Calculated properties

- (001) MoSi4Ti surface (space group C2/m), 7.1 Å film: PBEsol surface energy per unit area 1.44 J/m^2